Computed values

hafnium(IV) carbide (HfC) in Fm3̄m, #225, on the lattice of TiC by WC → K0 541 GPa; vs measured: unstrained HfC (rock salt, Fm-3m): bulk modulus = 243 GPa (single crystal, from measured single-crystal elastic constants)
RhRu₃ in R3̄m, #166 by GGA-PBE → product of resistivity and electron mean free path in the ab plane 3.772 10⁻¹⁶ Ω m², ρλ product along [001] 5.514 10⁻¹⁶ Ω m²
GeO₈Si₂Ti in Imm2, #44 by GGA-PBEsol → heat of formation -2.56 eV per atom
magnesium titanium trioxide (MgTiO₃) in Pm3̄m, #221, at 8 GPa by PET-OMAD-S (machine-learned potential) → lowest q = 0 optical phonon frequency ν_opt (minus sign if imaginary) -244.2 1/cm
RbCaBr2I in Pmma by DFT-LDA (remark: doubtful) → hole eff. mass (directional harmonic avg.) 1.052 m_0
NbSi4C5 in I-4m2 by PET-OMat-S (machine-learned potential) → second-order elastic constant C44 51.27 GPa
ordered Si₀.₅Ge₀.₅ in R3̄m, #166, +2% biaxial strain in the (0001) plane by Tersoff (force field) → lowest q = 0 optical phonon frequency ν_opt (minus sign if imaginary) 137.5 1/cm
BeCd₂HgTe₄ in Pm, #6 by SCAN → calculated energy gap 0.72 eV